Simulation summary

Q: What does hybrid DFT (HSE06) give for Ni on Be's site next to a vacancy of Be in wurtzite BeO in P63mc (in the lowest form on its migration path) (remark: a rival form or path lies close; the supercell may bias an open shell's anisotropy; not checked against measurements)?
A: The lowest principal value of the elastic dipole tensor for q = -2, EF = E_VBM (positive = expansive) is 11.0 eV, the elastic dipole tensor, middle principal component, q = -2, EF at VBM, positive if the defect expands the lattice is 14.7 eV and the highest elastic dipole principal value for the defect with charge -2, Fermi level at the top of the valence band (expansion positive) is 26.5 eV.

Task: estimate the DD-r2SCAN result for the Si–Ge complex (Si_N–Ge_Si) in beta-Si3N4 in P6_3/m, hexagonal (in its lowest form at each charge) (remark: not checked against measurements).
Answer: lowest principal value of the elastic dipole tensor for q = -1, EF = E_VBM (positive = expansive) 3.9 eV, elastic dipole tensor, middle principal component, q = -1, EF at VBM, positive if the defect expands the lattice 25.5 eV and highest elastic dipole principal value for the defect with charge -1, Fermi level at the top of the valence band (expansion positive) 34.2 eV

Task: estimate the DFT-PBEsol result for He at an interstitial site in C-type Sc2O3 (in the lowest form on its migration path) (remark: not checked against measurements).
Answer: lowest principal elastic dipole moment at charge 0 (positive sign: defect expands the lattice) 2.5 eV, P2 (q = 0), elastic dipole tensor eigenvalue with P1 ≤ P2 ≤ P3 (positive for expansion) 3.1 eV and highest principal component of the elastic dipole tensor, P_max (charge state 0, positive for expansion of the host) 3.1 eV

Task: estimate the DD-r2SCAN result for the Si–Si complex (Si_Al–Si_Al) in AlAs (in its lowest form at each charge) (remark: not checked against measurements).
Answer: lowest principal elastic dipole moment at charge 0 (positive sign: defect expands the lattice) -4.9 eV, P2 (q = 0), elastic dipole tensor eigenvalue with P1 ≤ P2 ≤ P3 (positive for expansion) -4.8 eV and highest principal component of the elastic dipole tensor, P_max (charge state 0, positive for expansion of the host) 1.9 eV

Q: What does DFT (r2SCAN) give for In at an interstitial site in cubic Y2O3 (in the lowest form on its migration path) (remark: not checked against measurements)?
A: The lowest principal value of the elastic dipole tensor for q = +3, EF = E_VBM (positive = expansive) is 9.9 eV, the elastic dipole tensor, middle principal component, q = +3, EF at VBM, positive if the defect expands the lattice is 9.9 eV and the highest elastic dipole principal value for the defect with charge +3, Fermi level at the top of the valence band (expansion positive) is 12.0 eV.

Q: What does DD-r2SCAN give for Re replacing Ga in CuAu-type InGaAs2 (an ordered alloy, in its lowest form at each charge) (remark: not checked against measurements)?
A: The lowest principal elastic dipole moment at charge 0 (positive sign: defect expands the lattice) is -0.7 eV, the P2 (q = 0), elastic dipole tensor eigenvalue with P1 ≤ P2 ≤ P3 (positive for expansion) is -0.7 eV and the highest principal component of the elastic dipole tensor, P_max (charge state 0, positive for expansion of the host) is -0.5 eV.

Q: What does DFT (r2SCAN) give for P on Si's site next to Y on Zr's site in ZrSiO4 in I41/amd (in its lowest form at each charge) (remark: not checked against measurements)?
A: The lowest principal elastic dipole moment at charge 0 (positive sign: defect expands the lattice) is 4.9 eV, the P2 (q = 0), elastic dipole tensor eigenvalue with P1 ≤ P2 ≤ P3 (positive for expansion) is 9.6 eV and the highest principal component of the elastic dipole tensor, P_max (charge state 0, positive for expansion of the host) is 9.6 eV.

Q: What does DFT (r2SCAN) give for Bi on Sn's site in rutile SnO2 in P42/mnm (in its lowest form at each charge) (remark: not checked against measurements)?
A: The lowest principal value of the elastic dipole tensor for q = +1, EF = E_VBM (positive = expansive) is 1.9 eV, the elastic dipole tensor, middle principal component, q = +1, EF at VBM, positive if the defect expands the lattice is 5.3 eV and the highest elastic dipole principal value for the defect with charge +1, Fermi level at the top of the valence band (expansion positive) is 6.5 eV.

Q: What does hybrid DFT (HSE06) give for Ag on Ge's site in diamond-cubic Ge in Fd-3m (in its lowest form at each charge) (remark: the spin is unsure)?
A: The lowest principal value of the elastic dipole tensor for q = +1, EF = E_VBM (positive = expansive) is -1.6 eV, the elastic dipole tensor, middle principal component, q = +1, EF at VBM, positive if the defect expands the lattice is -1.6 eV and the highest elastic dipole principal value for the defect with charge +1, Fermi level at the top of the valence band (expansion positive) is 10.8 eV.

Q: What does hybrid DFT (HSE06) give for the N–Fe complex (N_i–Fe_Ga) in GaN (in its lowest form at each charge) (remark: not checked against measurements)?
A: The lowest principal elastic dipole moment at charge 0 (positive sign: defect expands the lattice) is 7.4 eV, the P2 (q = 0), elastic dipole tensor eigenvalue with P1 ≤ P2 ≤ P3 (positive for expansion) is 11.2 eV and the highest principal component of the elastic dipole tensor, P_max (charge state 0, positive for expansion of the host) is 21.1 eV.

Task: estimate the hybrid DFT (HSE06) result for the N–Ga complex (N_i–Ga_Al) in AlN (in its lowest form at each charge) (remark: not checked against measurements).
Answer: lowest principal value of the elastic dipole tensor for q = +2, EF = E_VBM (positive = expansive) 10.4 eV, elastic dipole tensor, middle principal component, q = +2, EF at VBM, positive if the defect expands the lattice 11.5 eV and highest elastic dipole principal value for the defect with charge +2, Fermi level at the top of the valence band (expansion positive) 32.7 eV

Q: What does DD-r2SCAN give for the Zn–N complex (Zn_Al–N_O) in α-Al2O3 (in its lowest form at each charge) (remark: the supercell may bias an open shell's anisotropy; not checked against measurements)?
A: The lowest principal value of the elastic dipole tensor for q = -1, EF = E_VBM (positive = expansive) is 5.6 eV, the elastic dipole tensor, middle principal component, q = -1, EF at VBM, positive if the defect expands the lattice is 17.4 eV and the highest elastic dipole principal value for the defect with charge -1, Fermi level at the top of the valence band (expansion positive) is 17.8 eV.

Task: estimate the DFT (r2SCAN) result for the Fe–C complex (Fe_Ga–C_O) in monoclinic Ga2O3 (in its lowest form at each charge) (remark: the pair may not be bound; the supercell may bias an open shell's anisotropy; not checked against measurements).
Answer: lowest principal elastic dipole moment at charge 0 (positive sign: defect expands the lattice) -3.9 eV, P2 (q = 0), elastic dipole tensor eigenvalue with P1 ≤ P2 ≤ P3 (positive for expansion) 10.6 eV and highest principal component of the elastic dipole tensor, P_max (charge state 0, positive for expansion of the host) 13.1 eV

Q: What does DD-r2SCAN give for the H–Si complex (H_i–Si_Hf) in zircon-type HfSiO4 (in its lowest form at each charge) (remark: the supercell may bias an open shell's anisotropy; not checked against measurements)?
A: The lowest principal value of the elastic dipole tensor for q = +2, EF = E_VBM (positive = expansive) is -17.5 eV, the elastic dipole tensor, middle principal component, q = +2, EF at VBM, positive if the defect expands the lattice is -7.4 eV and the highest elastic dipole principal value for the defect with charge +2, Fermi level at the top of the valence band (expansion positive) is 12.5 eV.

Q: What does DFT (r2SCAN) give for the Y–Cl complex (Y_Zr–Cl_O) in monoclinic ZrO2 (in its lowest form at each charge) (remark: the supercell may bias an open shell's anisotropy; unreliable, as a carrier is only weakly bound; not checked against measurements)?
A: The lowest principal value of the elastic dipole tensor for q = -1, EF = E_VBM (positive = expansive) is 6.1 eV, the elastic dipole tensor, middle principal component, q = -1, EF at VBM, positive if the defect expands the lattice is 16.2 eV and the highest elastic dipole principal value for the defect with charge -1, Fermi level at the top of the valence band (expansion positive) is 27.5 eV.

Q: What does DD-r2SCAN give for the vacancy–Y complex (V_O–Y_Hf) in monoclinic HfO2 in P2_1/c, monoclinic (in its lowest form at each charge) (remark: not checked against measurements)?
A: The lowest principal value of the elastic dipole tensor for q = -1, EF = E_VBM (positive = expansive) is 2.7 eV, the elastic dipole tensor, middle principal component, q = -1, EF at VBM, positive if the defect expands the lattice is 6.0 eV and the highest elastic dipole principal value for the defect with charge -1, Fermi level at the top of the valence band (expansion positive) is 11.7 eV.